Calculated properties

formula  symmetry  theory  remark  K/G  longitudinal wave speed c<sub>L</sub> [km/s]  speed of sound (transverse waves) [km/s]  mean sound velocity v<sub>m</sub> [km/s]  Debye temp. [K]  κ<sub>L</sub>,min [W/(m·K)]
orthorhombic TiNb<sub>2</sub>V<sub>2</sub>B<sub>6</sub>  Cmmm  r2SCAN  metallic, and in good metals electrons carry most of the heat  1.20  9.64  6.06  6.67  928  2.6